crystal	space group	case	method	remark	result
Pb₄Sn₂Mg₂Te₃S₅	P1	-	DFT-HSE06	-	calculated density 5.870 g/cc; average nearest-neighbor distance ⟨dNN⟩ 2.680 Å; cell length a 7.636 Å; unit cell dimension b 8.650 Å; lattice parameter c 8.716 Å; avg. distance from Te to its 6 NNs 3.157 Å
Sr₂Au₄InSn₃	C222	substitutional Ga on the Au site (site 2 of 3), site fraction 1/12	DFT-r2SCAN	-	substitutional energy 0.24 eV
Si3CSn2	Cm	-	MS2	-	mean density of states in a window of roughly ±0.4 eV centred on EF 0.067 states/eV per atom
(11-20)-oriented CdSnO₃ surface	R3c	11.1 Å thick film	DFT-r2SCAN	-	surface energy σ 1.34 J m⁻²
RuFeIr₄	Pmmm	neutral Fe monovacancy, relative to the pure elements, supercell of 36 atoms	DFT-HSE06	doubtful: it includes the strain energy of another functional's geometry	formation enthalpy 2.54 eV
kieserite-type H₂MnSeO₅	-	neutral H monovacancy, relative to the pure elements, supercell of 36 atoms	DFT (LDA)	not the ground state; doubtful: it includes the strain energy of another functional's geometry	formation enthalpy 1.32 eV
In₃Al₄P₆As	Cm	neutral P monovacancy (site 1 of 6), relative to the pure elements, supercell of 42 atoms	DFT-PBEsol	doubtful	formation enthalpy 3.09 eV
(101)-oriented Mg₂PdSn₂ surface	I4₁/amd	9.1 Å thick film	DFT-r2SCAN	-	electron work function 3.79 eV